Calculated properties

Compound; Symmetry; Theory; Remark; Magnetic moment [μB/atom]
Al2SrO4; P21; HSE06; -; 0.00
GaCu4Y; Cmmm; r²SCAN; -; 0.00
γ-Zn3P2O8; -; r²SCAN+rVV10; -; 0.00
TaCeSr2O6; C2/m; r²SCAN+rVV10; the magnetic order is undecided; 0.10